Formula, Symmetry, Functional, Formation energy from the elements [eV/atom]
Mg2HgTe3 (magnesium mercury telluride), Cc, r2SCAN+rVV10, -0.73
Sr2BiScO6 (strontium bismuth scandium oxide), P2_1/c, r2SCAN+rVV10, -2.75
Cs2Gd4Cu4S9 (cesium gadolinium copper sulfide), C2/m, r2SCAN, -1.61
Li2CeN2 (lithium cerium nitride), P-3m1, r2SCAN, -1.12
Na2MgGeTe4, C2, r2SCAN+rVV10, -0.70
GdBO3, C2/c, r2SCAN, -3.31
intermetallic BaNi2Cu3, Cmcm, r2SCAN, 0.01
CuHg2Se3 (copper mercury selenide), Imm2, r2SCAN, -0.20
YO (yttrium oxide), R-3m, r2SCAN+rVV10, -3.18
CaLaAlO4 (calcium lanthanum aluminum oxide), I4mm, r2SCAN, -3.47
9R-BaGeO3, R-3m, r2SCAN, -2.41
SrSi4O9, P321, HSE06, -2.93
Cu2HgSnTe4, I-42m, r2SCAN+rVV10, -0.17
AlGeTe3, P-31m, r2SCAN+D4, -0.30
ScHfSb (scandium hafnium antimonide), P4/nmm, r2SCAN, -0.76
LaZn2PN4, I-42m, r2SCAN+rVV10, -0.93
In2Ga4O9 (indium gallium oxide), P-3c1, r2SCAN, -1.96
intermetallic Ta3W5, Im-3m, r2SCAN, -0.10
Ti8O13, R-3, r2SCAN, -3.20
intermetallic Co13Pt3, P-6m2, r2SCAN+rVV10, -0.05
Mo2As2O9, Pbcn, r2SCANh, -1.71
alpha-Ga4GeO8, -, HSE06, -1.90
WMn3B4 (tungsten manganese boride), Pmm2, r2SCAN, -0.44
Ti3W2O12 (titanium tungsten oxide), Pbcn, r2SCANh, -2.74